Computed values

crystal; space group; case; theory; refractive index at 150 nm, if that lies below the direct gap; birefringence at 150 nm, if that lies below the direct gap
AcAlF6; R-3m, no. 166; gap: HSE06, wavelength: 150, thickness: 500; r²SCAN+rVV10 with independent particles and HSE06's gap, at 150 nm; 1.68; 0.027